Calculated properties

Calculations on the reaction Ru(C6H6)(chd·H)* + H2 → RuH(C6H6)(chd·H)* + H* (with that H on an atom that held the fragment) on methylated amorphous SiO2 (a model of SiOCH), with 2.8 Si-CH3 and 1.4 OH per nm², carrying the product of O-H* + Ru(C6H6)(chd) → O-Ru(C6H6)(chd·H)* (supercell area of 1.45 nm²) with r2SCAN+rVV10 (remark: one patch of a glass that a learned potential made; the slab may have a lower form) yield a H-O distance at the transition state (a bond that the reaction forms) of 1.82 Å, a Ru-H distance at the transition state (a bond that the reaction forms) of 2.13 Å, a H-H distance at the transition state (a bond that the reaction breaks) of 0.78 Å and a lower bound on the transition state's imaginary frequency of 209 cm-1.
With r2SCAN+rVV10, we obtain for the reaction O-AlMeCl* + H2O → O-AlCl(OH)* + CH4 (co-reactant's ligand exchange; following O-H* + AlMe2Cl → O-AlMeCl* + CH4; the grafted Al is bonded to one O and one OH of the surface) on amorphous InGaZnO4 with 6.9 OH/nm² (surface supercell of 1.16 nm²) (remark: not checked against measurements; one patch of a glass that a learned potential made; other bonds change too) a reaction energy (from the separated reactants to the separated products) of -1.49 eV, a reaction energy (from the separated reactants to the adsorbed products, before desorption) of -1.76 eV and a desorption energy of the gaseous product of 0.27 eV.